monoclinic hafnium(IV) oxide (P21/c), pair made of a C dopant on an O site and a Sn dopant on a Hf site (CO–SnHf), 3-fold Hf-coordinated O site, mean distance 2.08 Å, total magnetic moment 2 μB for q = 0 and 1 μB for q = -1, metastable configuration for q = -1 by HISS + one-dimensional multiphonon theory with HSE06 coupling (remark: one charge is never the lowest (negative U); the spin is unsure; such values missed their lab check badly, and real capture can be far faster) => direct multiphonon electron capture cross-section at 300 K, charge state 0 3.5e-22 cm²
beta-Si3N4 (P63/m), C on Si's site next to Ti on Si's site, net spin 1 μB at charge +1 and 0 μB at charge 0, in a metastable form at charge +1 by HISS + one-dimensional multiphonon theory with HSE06 coupling (remark: such values missed their lab check badly, and real capture can be far faster) => direct nonradiative multiphonon hole capture cross section at T = 300 K, initial charge state 0 9.2e-15 cm²
wurtzite ZnO (P63mc), C on O's site, net spin 0 μB at charge +4 and 1 μB at charge +3 by r2SCAN + one-dimensional multiphonon theory with HSE06 coupling (remark: the same atoms are lower as another defect; one charge is never the lowest (negative U); an unsure charge correction; from an extrapolated curve; near or past the s-wave limit, so it only shows fast capture; such values missed their lab check badly, and real capture can be far faster) => direct multiphonon electron capture cross-section at 300 K, charge state +4 1.4e-11 cm²
4H-carborundum (P63mc), pair made of a Si-on-C antisite and a H interstitial defect (Si(C)–H(i)), at a hexagonal (h) C lattice site, total spin moment 0 μB in the +1 charge state and 1 μB in the 0 charge state, a metastable rather than ground state in the +1 charge state by DD-r2SCAN + one-dimensional multiphonon theory with HSE06 coupling (remark: one charge is never the lowest (negative U); one vibration describes it poorly; such values missed their lab check badly, and real capture can be far faster) => direct nonradiative multiphonon hole capture cross section at T = 300 K, initial charge state 0 3.3e-19 cm²
alpha-aluminum(III) oxide, Mo interstitial defect (Mo(i)), N↑ − N↓ equivalent to 1 μB at q = -1 and 0 μB at q = -2 by HISS + one-dimensional multiphonon theory with HSE06 coupling (remark: one charge is never the lowest (negative U); such values missed their lab check badly, and real capture can be far faster) => direct multiphonon electron capture cross-section at 300 K, charge state -1 1.1e-18 cm²
wurtzite AlN (P63mc), As on Al's site, net spin 0 μB at charge +2 and 1 μB at charge +1 by r2SCAN + one-dimensional multiphonon theory with HSE06 coupling (remark: one charge is never the lowest (negative U); such values missed their lab check badly, and real capture can be far faster) => direct nonradiative multiphonon hole capture cross section at T = 300 K, initial charge state +1 8e-24 cm²
ordered Hf0.5Zr0.5O2 (Pc), oxygen divacancy (VO–VO), O sites coordinated by 2 Hf + 2 Zr (mean bond 2.19 Å) and by 2 Hf + 2 Zr (mean bond 2.19 Å), magnetic moment 1 μB for q = -1 and 0 μB for q = -2, q = -2 in its metastable geometry by r2SCAN + one-dimensional multiphonon theory with HSE06 coupling (remark: one charge is never the lowest (negative U); such values missed their lab check badly, and real capture can be far faster) => direct multiphonon electron capture cross-section at 300 K, charge state -1 2.8e-18 cm²
wurtzite GaN (P63mc), O on N's site next to interstitial H, net spin 0 μB at charge +2 and 1 μB at charge +1, in a metastable form at charge +2 by r2SCAN + one-dimensional multiphonon theory with HSE06 coupling (remark: one charge is never the lowest (negative U); the pair isn't bound at some charges; other routes probably dominate; such values missed their lab check badly, and real capture can be far faster) => direct nonradiative multiphonon hole capture cross section at T = 300 K, initial charge state +1 1.1e-24 cm²